First-principles data

At the r2SCAN on r2SCAN+rVV10 geometries level, a surface O atom (bonded to H and Si, and to Hf of the adsorbate; 0.1 Å above the adsorbate-free surface's top heavy atom) beside the adsorbed product of the step B-O-H* + HfCl4 → B-O-HfCl3* + HCl (earlier: BCl3 binds at O-H and loses Cl as HCl, then H2O replaces the grafted group's Cl with OH, releasing HCl (twice)) on hydroxylated α-cristobalite SiO2(101) (single silanols, 4.9 OH/nm²) (adsorbed at a surface density of 0.61 × 10¹⁴ per cm²) (remark: the product may have lower forms) shows a ground-state Bader charge of O of -1.46 e and a final-state partial charge on O from Bader analysis, including the charge of the core hole of -0.90 e.

According to r2SCAN on r2SCAN+rVV10 geometries, a surface O atom (bonded to 2 Al, and to Mo of the adsorbate; 0.1 Å below the adsorbate-free surface's top heavy atom; one of 2 alike) beside the adsorbed product of the step O-H* + O-MoF5* → (O)2MoF4* + HF (earlier: MoF6 binds at O-H and loses F as HF) on hydroxylated α-Al2O3(0001) surface with 15.3 bridging OH groups per nm² (adsorbed at a surface density of 0.73 × 10¹⁴ per cm²) (remark: the product may have lower forms) has a ground-state Bader charge of O of -1.24 e and a final-state partial charge on O from Bader analysis, including the charge of the core hole of -0.80 e.

According to r2SCAN on r2SCAN+rVV10 geometries, a surface O atom (bonded to 2 Hf, and to Hf of the adsorbate; 0.6 Å below the adsorbate-free surface's top heavy atom) beside the adsorbed product of the step O-HfBr3* + H2O → O-HfBr2(OH)* + HBr (earlier: HfBr4 binds at O-H and loses Br as HBr) on hydroxyl-covered monoclinic HfO2(-111) with OH densities of 2.3 nm⁻² (terminal) and 2.3 nm⁻² (bridging) (adsorbed at a surface density of 0.76 × 10¹⁴ per cm²) (remark: the product may have lower forms) has a ground-state Bader charge of O of -1.28 e and a final-state partial charge on O from Bader analysis, including the charge of the core hole of -0.78 e.

According to r2SCAN on r2SCAN+rVV10 geometries, a surface O atom (bonded to 2 Ga, and to Zn of the adsorbate; 0.3 Å below the adsorbate-free surface's top heavy atom) beside intact adsorbed ZnMe2 on bare amorphous InGaZnO4 substrate (adsorbed at a surface density of 0.86 × 10¹⁴ per cm²) (remark: one small patch, and a learned potential made the glass; at best metastable, as a reacted form is lower) has a ground-state Bader charge of O of -1.24 e and a final-state partial charge on O from Bader analysis, including the charge of the core hole of -0.76 e.

At the r2SCAN level, the aluminum–nitrogen complex (Al_Zr–N_O) in m-zirconium dioxide (charge state +2, at the O site coordinated by 3 Zr at 2.05–2.16 Å) shows a mean QTAIM charge q(O) of 2 atoms 1.9 Å from the centre of the defect of -0.90 e, a mean QTAIM charge q(O) of 2 atoms 2.4 Å from the centre of the defect of -1.44 e, a QTAIM charge of a single Zr atom 2.7 Å away from the defect centre of 2.61 e, a mean QTAIM charge q(O) of 2 atoms 2.8 Å from the centre of the defect of -1.46 e, a mean QTAIM charge q(O) of 2 atoms 3.1 Å from the centre of the defect of -1.31 e and a mean QTAIM charge q(O) of 2 atoms 3.4 Å from the centre of the defect of -1.33 e.